Computed values

At the GGA-PBEsol level, a (010) slab of monoclinic IrTi4Zr [C2/m, monoclinic] (thickness t = 6.7 Å) shows a surface energy σ of 2.0 J m⁻².

According to GGA-PBEsol, Vac_O^{0} in monoclinic TlWOBr4 [C2/m, monoclinic] (cell size N_atoms = 28) has a density of states within about 0.4 eV of the Fermi energy of 0.592 states/eV per atom.

According to GGA-PBEsol, F_O (next to 2 U) in cubic U3BaK4O12 [Im-3m, cubic] (substituted fraction x = 1/24) has a net spin magnetic moment per cell of 1 μ_B and a maximum site-projected spin moment of 0.191 μ_B.

According to PBEsol+D3, the (11-20) surface of SrCa2N2 [P-3m1] (7.9 Å film) (remark: doubtful: it includes the strain energy of another functional's geometry) has a surface energy σ of 1.3 J m⁻².

At the r²SCAN+SOC level, Sn_Ga in tetragonal GaAu3Mg4 [P4/mmm, tetragonal] (substituted fraction x = 1/4) (remark: doubtful) shows a density of states within about 0.4 eV of the Fermi energy of 0.262 states/eV per atom.

According to r²SCAN, Ca_Te^{0} in tetragonal CaSrTe4 [P4/nbm, tetragonal] (cell size N_atoms = 24) has a max. displacement of host atoms of 0.612 Å.

According to r²SCAN+D3(BJ)-ATM, a (11-20) slab of rhombohedral Cu6ZrHf [R-3, rhombohedral] (thickness t = 7.4 Å) (remark: doubtful: it includes the strain energy of another functional's geometry) has a surface energy σ of 2.1 J m⁻².

According to GGA-PBEsol, the (110) surface of CdHg2Te3 [F222] (9.0 Å film) has a work function φ of 4.3 eV.

According to HSE, Se_Br in monoclinic H4CoO2Br2 [C2/m, monoclinic] (substituted fraction x = 1/6) has a calculated ε(lowest unoccupied) − ε(highest occupied) of 1.090 eV, a net spin magnetic moment per cell of 8 μ_B and a maximum site-projected spin moment of 2.668 μ_B.

At the optB88-vdW level, a (001) slab of tetragonal MgK2H4 [I4/mmm, tetragonal] (thickness t = 13.4 Å) shows a surface energy σ of 0.3 J m⁻².

According to r²SCAN, Vac_Pd^{0} (site 4 of 5) in tetragonal ZnPd14Sc [P4/mmm, tetragonal] (cell size N_atoms = 32) has an average outward breathing displacement of the defect's nearest neighbours of -0.054 Å and a max. displacement of host atoms of 0.119 Å.

According to r²SCAN, a (010) slab of monoclinic Fe2YLaCGe2 [Cm, monoclinic] (thickness t = 8.0 Å) (remark: doubtful) has a net magnetization of 0.3 μ_B/atom.

At the r²SCAN level, Nb_Zn^{0} (site 2 of 3) in tetragonal Zn5NbHf4 [P4/mmm, tetragonal] (40-atom supercell, elemental reference states) shows a ΔEf of -0.1 eV.

At the PET-MAD-S 1.6 (machine-learned potential) level, Ge_Al (site 2 of 2) in tetragonal Al3NiTi12 [P4/mmm, tetragonal] (substituted fraction x = 1/6) shows an energy of substitution of -0.8 eV.

At the GGA-PBEsol level, a (100) slab of tetragonal NiTbSb2 [P4/nmm, tetragonal] (thickness t = 4.3 Å) shows a nearest-neighbor distance averaged over all atoms of 2.649 Å, a z_max − z_min of the slab's atomic positions of 3.228 Å and a shortest interatomic contact of 2.525 Å.

At the r²SCAN+SOC level, Sc_Y in trigonal ZnPdY [P31m, trigonal] (substituted fraction x = 1/9) shows a density of states within about 0.4 eV of the Fermi energy of 0.630 states/eV per atom.

At the HSE level, the (001) surface of VAlF5 [Immm] (7.6 Å film) shows a calculated bandgap of 4.2 eV.

According to rVV10, NiBi2F8 [C2/m] (remark: not the ground state) has a compression modulus of 58 GPa.

At the SOGGA11 level, H_i^{0} in tetragonal W7Ta [P-4m2, tetragonal] (supercell of 32 atoms, under tungsten-rich conditions) (remark: doubtful: it includes the strain energy of another functional's geometry) shows a ΔEf of 0.4 eV.

At the PET-MAD-S 1.6 (machine-learned potential) level, tetragonal CuCaAsF [P4/nmm, tetragonal] shows an atomic volume of 16 Å3/atom.

According to HSE, tetragonal ReMnSr2Si2 [P-4m2, tetragonal] has a calculated bandgap of 0.0 eV.

At the EAM (force field) level, tetragonal CoFe6 [I4/mmm, tetragonal] shows an atomic volume of 12 Å3/atom.

According to HSEsol, a (100) slab of orthorhombic RbFr4Br5 [Immm, orthorhombic] (thickness t = 7.7 Å) has a calculated bandgap of 4.3 eV.

At the GGA-PBEsol level, a (001) slab of orthorhombic GaIrSc [Pnma, orthorhombic] (thickness t = 7.5 Å) shows a work function φ of 3.6 eV.

According to rev-vdW-DF2, a (110) slab of tetragonal Mo2GeSi3 [P4mm, tetragonal] (thickness t = 9.1 Å) (remark: doubtful: it includes the strain energy of another functional's geometry) has a surface energy σ of 2.3 J m⁻².

According to GGA-PBEsol, Ga_Au (5-fold site) in orthorhombic AlZn4Au3Sr2 [C222, orthorhombic] (substituted fraction x = 1/9) has an energy of substitution of 0.5 eV.

According to SevenNet-0 (machine-learned potential), Sc3Ru2Ni [P4/mmm] has an atomic volume of 16 Å3/atom.

According to DD-r²SCANH, CuBC4N4 [P-43m] has a calculated width of the largest electronic gap close to EF of 6.532 eV and a calculated ε(lowest unoccupied) − ε(highest occupied) of 6.532 eV.

According to rev-vdW-DF2, the (010) surface of MgCd2S3 [Immm] (10.7 Å film) has an ionization potential of 5.4 eV.

At the WC level, Ge_Si (3-fold site) in monoclinic RuCa2Si2 [C2/m, monoclinic] (substituted fraction x = 1/12) (remark: doubtful: it includes the strain energy of another functional's geometry) shows an energy of substitution of 0.2 eV.

At the GGA-PBEsol level, orthorhombic InRh3Mg2 [Cmmm, orthorhombic] shows a ΔEf of -0.5 eV/atom.

According to r²SCAN, Bi substituting for Ca in orthorhombic CaCl2 [Pnnm] (1 in 8) has a net spin magnetic moment per cell of 1 μ_B and a maximum site-projected spin moment of 0.457 μ_B.